{"formula": "Ba2ZrSnO6", "sg": "Fm-3m", "xc": "LDA", "volume [Å³ per atom]": 13.9}
{"formula": "monoclinic BiSbTe3", "sg": "P2_1/m", "xc": "PET-OMAD-S (machine-learned potential)", "energy of formation [eV per atom]": -0.13}
{"formula": "NiGaSn", "sg": "F-43m", "xc": "HSE06", "density of states within about 0.2 eV of the Fermi level [states/eV per atom]": 0.260, "mean Fermi velocity [10⁵ m/s]": 12.47}
{"formula": "cubic ScAgZnAl", "sg": "F-43m", "case": "+3% biaxial strain in the (001) plane, other dimensions held", "xc": "MACE-MPA-0 (machine-learned potential)", "energy relative to the unstrained cell [meV/atom]": 15.32, "mean in-plane stress, positive in tension [GPa]": 4.396}
{"formula": "SrZn2AlSi", "sg": "I4mm", "xc": "PBEsol", "density of states within about 0.2 eV of the Fermi level [states/eV per atom]": 0.227, "shear modulus (Hill average) [GPa]": 49.06, "Young's modulus (Hill average) [GPa]": 118.0, "elastic constant C11 [GPa]": 120.3, "elastic constant C12 [GPa]": 28.67, "elastic constant C13 [GPa]": 41.14}
{"formula": "tetragonal Hf2IrAg", "sg": "P4/mmm", "xc": "HSE06", "theoretical band gap [eV]": 0.00}
{"formula": "BVO4", "sg": "I41/amd", "xc": "PBEsol+U", "theoretical smallest direct gap [eV]": 1.328}
{"formula": "rock-salt PbSe", "sg": "Fm-3m", "case": "+4.5% shear strain between [110] and [001]", "lab value": "unstrained PbSe (Fm-3m): zone-centre TO phonon 5.4 meV (far-infrared reflection)", "xc": "rVV10", "remark": "without LO-TO splitting", "top optical phonon [cm⁻¹]": 51}
{"formula": "tetragonal Ga2MoWO8F2", "sg": "P-4m2", "xc": "r2SCAN", "volume [Å³ per atom]": 13.1}
{"formula": "Pd4Ge", "sg": "P2/m", "xc": "PBEsol", "theoretical band gap [eV]": 0.00}
{"formula": "lithium niobite (LiNbO2)", "case": "+2% biaxial strain in the (10-10) plane, other dimensions held", "xc": "r2SCAN", "lowest optical phonon at the zone centre (negative if imaginary) [cm⁻¹]": 59.60, "mean electronic relative permittivity": 8.286, "long-wavelength refractive index (mean over directions)": 2.878}
{"formula": "tetragonal LaMo2Ga2C", "sg": "P4/mmm", "case": "on the lattice of LaMo2Si2C", "xc": "PET-OMAD-S (machine-learned potential)", "lowest optical phonon at the zone centre (negative if imaginary) [cm⁻¹]": 118.9}
{"formula": "monoclinic CaMg3Se4", "sg": "Cm", "case": "at 1 GPa", "xc": "r2SCAN", "longest distance from Mg to its first shell of neighbours [Å]": 2.798, "change in volume [%]": -9.086}
{"formula": "YScP2", "sg": "R-3m", "xc": "PBEsol", "density of states within about 0.2 eV of the Fermi level [states/eV per atom]": 0.131, "shear modulus (Hill average) [GPa]": 63.23, "Young's modulus (Hill average) [GPa]": 155.9, "elastic constant C11 [GPa]": 177.1, "elastic constant C12 [GPa]": 49.35, "elastic constant C13 [GPa]": 65.64}
{"formula": "BaPbZr2O6", "sg": "Imm2", "xc": "MACE-MPA-0+D3(BJ) (machine-learned potential)", "shear modulus (Hill average) [GPa]": 61.76, "Young's modulus (Hill average) [GPa]": 161.2, "highest zone-centre vibration of the computed cell [cm⁻¹]": 755.3, "Poisson's ratio (Hill average)": 0.305, "longitudinal speed of sound in a polycrystal [km/s]": 5.615, "transverse speed of sound in a polycrystal [km/s]": 2.972}
{"formula": "rhombohedral CdZn4S2Se3", "sg": "R3m", "xc": "PBEsol", "elastic constant C13 [GPa]": 41.79, "elastic constant C33 [GPa]": 120.7, "elastic constant C44 [GPa]": 22.61, "Poisson's ratio (Hill average)": 0.323, "longitudinal speed of sound in a polycrystal [km/s]": 4.481, "transverse speed of sound in a polycrystal [km/s]": 2.290}